Computed values

We ran optB88-vdW on BaAlSiN3 (P21) (remark: doubtful: it includes the strain energy of another functional's geometry) and found that its E_form is -1.43 eV/atom.
When ordered Li₃Sb₀.₅As₀.₅ (P6̄m2) ((1+1) SL) is calculated with DFT (r2SCAN), the E_form is -0.76 eV/atom.
When AgBiSBr₂ (Cmcm) is calculated with DFT-LDA, the E_form is -0.68 eV/atom.
We ran HSE12+SOC on half-Heusler MgCuSb and found that its D(E) averaged from about 0.2 eV below to about 0.2 eV above EF is 0.071 states/eV per atom.
When Ba₃Sc₂Cu₂O₅S₂ (I4/mmm) (uniaxially strained by -1.5% along [001]) is calculated with DFT (r2SCAN), the mean strain normal to the load axis is 0.365 %.
We ran TASK on ordered Cd₀.₂₅Hg₀.₇₅S₀.₅Te₀.₅ (Amm2) and found that its directionally averaged hole effective mass (harmonic mean) is 0.097 m_e.
When Ni₅GeSn (P4/mmm) is calculated with DFT (PBEsol), the average volume per atom is 12.8 Å3/atom.
When CsNbO3 (R3m) is calculated with DFT (r2SCAN), the total (electronic + ionic) dielectric constant is 10.8.
When SrGaB₂S₃O₃ (P1) is calculated with hybrid DFT (HSE06), the average volume per atom is 15.4 Å3/atom.
We ran WC on tetragonal scheelite BVO (I4₁/a) (under biaxial strain of -1% in the (001) plane) and found that its computed smallest direct gap is 2.102 eV.
We ran DFT-LDA on AuGa₅ (P6̄2m) and found that its E_form is -0.02 eV/atom.
We ran hybrid DFT (HSE06) on ordered Mg₀.₂₅Cd₀.₇₅S₀.₂₅Te₀.₇₅ (Pm) and found that its average volume per atom is 32.2 Å3/atom.